Computed values

Formula, System, Theory, Remark, Result
amorphous indium gallium zinc oxide with an atomic ratio of In:Ga:Zn = 1:4:1, "Ga atom (with a share of the trapped electrons; neighbours O at 1.88, 1.90, 2.05 and 2.14 Å; nearest metal Ga at 2.44 Å; 3.93 Å from the defect) at an O vacancy holding one H (charge -1; as H on metal; the missing O was bonded to 1 In, 2 Ga and 1 Zn; nearest metals Ga at 1.7 Å, Zn at 2.1 Å, In at 2.3 Å, Ga at 2.6 Å and Ga at 3.4 Å)", DFT-r2SCAN, "a learned potential made the glass; metals trap two of the electrons, and in HSE06 such forms are almost never as stable as charge +1; includes a lasting rearrangement of the glass", increase in s-electron count within the atomic sphere relative to the same atom without the defect 0.12
monoclinic hafnium oxide, "(Lu_Hf–Sn_Hf) defect complex, lowest formation energy configuration for each q", DFT-HSE06, the supercell may bias an open shell's anisotropy; not checked against measurements, "ε(+1/0) − E_VBM at ΔV/V = -1.5% (hydrostatic) 0.288 eV; ε(+1/0) − E_VBM at ΔV/V = +1.5% (hydrostatic) 0.329 eV; Fermi level above EV at which the stable charge state changes between +1 and 0, with -2% biaxial strain in the (001) plane 0.356 eV; Fermi level above EV at which the stable charge state changes between +1 and 0, with +2% biaxial strain in the (001) plane 0.338 eV; (+1/0) charge transition level above the VBM at -1% strain under uniaxial stress along [100] 0.306 eV; (+1/0) charge transition level above the VBM at +1% strain under uniaxial stress along [100] 0.313 eV"
GaN(10-10) with coadsorbed NH2 (one on each surface Ga) and H (one on each surface N), "etch step *Ga + *NH2 + HF(g) + HF(g) → *Ga-F + HF(g) + NH3(g) (HF turning NH2 into NH3, with a second HF as the proton's relay), in-plane cell area of 0.99 nm²", rev-vdW-DF2//r²SCAN+rVV10, not checked against measurements; a higher saddle may lie on the way; the saddle covers only a later part of the step; the saddle covers only part of the step, "activation energy relative to the start of the reaction path 0.98 eV; TS energy relative to isolated reactants -1.14 eV; backward barrier from the surface-bound products 0.58 eV; overall energy barrier (largest increase from any state to a subsequent one, including desorption) 1.23 eV"
"InGaZnO4 (amorphous, low density, 4.75 g/cm³)", "O atom (bonded to 2 In and 1 Ga; to 1 In, 1 Ga and 2 Zn without the defect; 1.73 Å from the defect) at an O vacancy (charge +2; the missing O was bonded to 3 In and 1 Ga; nearest metals In at 2.0 Å, In at 2.2 Å, Ga at 2.4 Å, In at 2.8 Å and Zn at 3.6 Å)", HSE06 on r²SCAN geometries, such values missed their lab check; a learned potential made the glass; includes a lasting rearrangement of the glass, ¹⁷O quadrupolar coupling constant C_Q 4.93 MHz
surface reaction MoF5* → MoF4* + F* on silicon-terminated tetragonal MoSi2(112) precovered with 3.2 N(CH3)2/nm², A = 1.24 nm², RPBE//rev-vdW-DF2, "no saddle, as the path falls straight to the products; further bonds break past the saddle", "maximum energy along the proposed reaction path, relative to the gas-phase reactant -0.88 eV"
AlN(0001) with a 3:4 ratio of adsorbed F to top-layer Al, "F atom (bonded to 2 Al of the surface) of reacted CF2 (split into C (on Al and N) and 2 × F (on Al)), at a coverage of 1.00/nm²", PBEsol ΔSCF on r²SCAN+rVV10 geometries, "its lab check passed, but had no case like this; the slab has an unscreened polarization field; the slab's own field lowers the top's lines by roughly 0.55 eV against the substrate's; other products may be lower", "EB(F 1s) (adsorbate-free surface E_vac = 0, calibrated to one experimental line) 693.76 eV"
bare Mo(110), "band of the up-and-down vibration of H bonded to three Mo (mixed with the in-plane vibration of H bonded to three Mo; one mode per cell) at the reacting site after the step OMe* → H2C=O* + H* (earlier: OMe is adsorbed alone), 1.1 nm² cell", rev-vdW-DF2, not checked against measurements; the product may have lower forms, IR intensity per cell from the dynamic dipole normal to the surface 0.4 km/mol
amorphous Ga-Zn mixed oxide with a molar Ga-to-Zn ratio of 2:1, "Zn atom (bonded to 4 O and 1 H; to 4 O without the defect; 1.87 Å from the defect) at an O vacancy with one H 2.5 Å away (charge -1; as H on metal; the missing O was bonded to 2 Ga and 2 Zn; the metals nearest to the vacant site are Zn at 1.6 Å, Ga at 2.1 Å, Ga at 2.2 Å, Zn at 2.4 Å and Ga at 3.6 Å)", DFT-r2SCAN, such values missed their lab check; a learned potential made the glass; metals trap two of the electrons, QCC C_Q for Zn-67 -14.6 MHz; ηQ 0.70
β-silicon nitride, "(C_Si–C_Si) defect complex, lowest formation energy configuration for each q", DFT-HSE06, the supercell may bias an open shell's anisotropy; not checked against measurements, "min eig(Pij), elastic dipole tensor, q = +1, EF − E_VBM = 0 (positive for expansion) -40.1 eV; intermediate principal double-force moment of the defect (elastic dipole, positive = expansive), charge +1, Fermi level at the top of the valence band -26.7 eV; elastic dipole tensor, max. principal value (q = +1, EF at VBM, > 0 for expansion) -8.8 eV"
carbon in place of silicon close to where SiO2 meets the polar surfaces of the 4H polytype of SiC, "2.1 Å into the amorphous SiO2 from interface 1, the Si face, (0001), of 4H-SiC against SiO2, at a site bonded to 4 O, Fermi level at the VBM of 4H-SiC, against graphite and Si", DFT-r2SCAN, one site in one model; not checked against measurements, formation energy of the +1 charge state 8.29 eV
amorphous indium gallium zinc oxide with an atomic ratio of In:Ga:Zn = 1:1:2, "Zn atom (bonded to 4 O; 3.50 Å from the defect) at interstitial H (charge -1; as a hydroxyl; nearest metals Ga at 2.3 Å, Zn at 2.4 Å, In at 3.0 Å, Ga at 3.1 Å and In at 3.1 Å)", LAK on r²SCAN geometries, "such values missed their lab check; a learned potential made the glass; it may ionize in a larger cell; metals trap two of the electrons, and in HSE06 such forms are almost never as stable as charge +1", QCC C_Q for Zn-67 -14.5 MHz
α-cristobalite SiO2(101) with a single-silanol density of 4.9 nm⁻², "band of the O-H stretch of OH bonded to Hf and Si (one mode per cell) at the reacting site after the step Hf-O-H* + ZnEt2 → Hf-O-ZnEt* + C2H6 (earlier: HfCl4 binds at O-H and loses Cl as HCl, then H2O replaces the grafted group's Cl with OH, releasing HCl (three times)), simulation cell of 1.6 nm²", DFT-PBEsol, not checked against measurements; another conformer than in r2SCAN+rVV10; the product may have lower forms, IR intensity per cell from the dynamic dipole normal to the surface 24 km/mol